Formula  Symmetry  Functional  Cell volume per atom [A^3/atom]
Y2V2Co15  R-3m, no. 166  r2SCAN meta-GGA  13